Simulation summary

Task: estimate the r²SCAN+rVV10 with HSE06 band edges result for tungsten at the germanium position (WGe) in cristobalite-like GeSe2 (No. 122) (remark: a charge may not be stable; a further charge may be stable).
Answer: most positive thermodynamically stable charge state 2 e